First-principles data

When a full inhibitor layer of tris(dimethylamino)(methyl)silane (bound by SiMe(NMe2)3 → SiC7H20N3* + ½ H2) on clean Cu(111) (1.48 nm² slab cell, inhibitor loading 2.0 molecules/nm²) is calculated with r2SCAN+rVV10 (remark: the full layer is unfavourable at 200 °C and 100 Pa; this layer may not form), the widest opening diameter with the most weakly bound molecule removed is 6.4 angstrom, the surface coverage θ from the molecules' van der Waals radii is 0.94, the largest pinhole diameter is 1.5 angstrom and the average height of each molecule's highest atom above the surface is 7.4 angstrom.
When a full inhibitor layer of aniline (bound by aniline → aniline*) on amorphous HfO2 surface with 6.7 F atoms per nm² (1.19 nm² slab cell, inhibitor loading 3.3 molecules/nm²) is calculated with r2SCAN+rVV10 (remark: one patch of a glass that a learned potential made; the slab has a lower form), the widest opening diameter with the most weakly bound molecule removed is 3.7 angstrom, the surface coverage θ from the molecules' van der Waals radii is 0.93, the largest pinhole diameter is 1.8 angstrom and the average height of each molecule's highest atom above the surface is 3.8 angstrom.
We ran r2SCAN+rVV10 on a full inhibitor layer of C6H6 (bound by C6H6 → C6H5* + ½ H2) on clean Mo(110) (1.54 nm² slab cell, inhibitor loading 2.6 molecules/nm²) and found that its widest opening diameter with the most weakly bound molecule removed is 6.1 angstrom, its surface coverage θ from the molecules' van der Waals radii is 0.85, its largest pinhole diameter is 1.6 angstrom and its average height of each molecule's highest atom above the surface is 2.9 angstrom.
We ran r2SCAN+rVV10 on a full inhibitor layer of 1-octanethiol (bound by OctSH + OH* → C8H17S* + H2O) on amorphous Al2O3 with 7.2 OH/nm² (1.11 nm² slab cell, inhibitor loading 4.5 molecules/nm²) (remark: one patch of a glass that a learned potential made; the full layer is unfavourable at 200 °C and 100 Pa; the slab has a lower form) and found that its widest opening diameter with the most weakly bound molecule removed is 0.0 angstrom, its surface coverage θ from the molecules' van der Waals radii is 1, its largest pinhole diameter is 0.0 angstrom and its average height of each molecule's highest atom above the surface is 9.2 angstrom.
We ran r2SCAN+rVV10 on a full inhibitor layer of trimethoxy(propyl)silane (bound by Si(nPr)(OMe)3 + H* → SiC5H13O2* + CH4O) on (0001) surface of β-Si3N4 with 6.0 OH and 6.0 NH groups per square nanometre (1.50 nm² slab cell, inhibitor loading 2.0 molecules/nm²) (remark: the slab has a lower form; this layer may not form) and found that its widest opening diameter with the most weakly bound molecule removed is 5.3 angstrom, its surface coverage θ from the molecules' van der Waals radii is 0.93, its largest pinhole diameter is 1.1 angstrom and its average height of each molecule's highest atom above the surface is 4.2 angstrom.